Computed values

Compound, Space group, Functional, Mean Bader charge (Sr) [e], Mean Bader charge (Ru) [e], Mean Bader charge (O) [e]
tetragonal RuSrO3, "I4/mcm, no. 140", r2SCAN, 1.63, 1.84, -1.16